Calculated properties

r²SCAN on r²SCAN+rVV10 geometries gives an m-ZrO$_{2}$ (-111) slab in vacuum (P21/c, 5 cation layers) (adsorbate density 1 HF/44 Å² on each face) (remark: not checked against measurements; sensitive to the arrangement of H) a magnitude of the vacuum potential step across the slab of 0.00 eV.
r²SCAN+rVV10 gives one NO molecule in F-doped silicon oxide (SiOF) with 7 at.% F (amorphous Si$_{36}$F$_{8}$O$_{68}$ model) (guest stationary in the most stable position of one cell, its centre 3 Å from the nearest atom of the empty glass, nearest guest–host pair N–O at 3.03 Å) (remark: the glass is a bond-switching model; the search can miss sites where the gas takes an electron or reacts) a highest harmonic frequency of the guest (host atoms fixed) of 1990 cm^-1, a 2nd highest harmonic eigenfrequency of the guest with the glass immobilised of 140 cm^-1, a 3rd highest harmonic vibrational wavenumber of the guest in the rigid glass of 100 cm^-1, a guest harm. vib. freq. (4th highest, glass fixed) of 90 cm^-1, a guest harm. vib. freq. (5th highest, glass fixed) of 60 cm^-1 and a guest harm. vib. freq. (6th highest, glass fixed) of 40 cm^-1.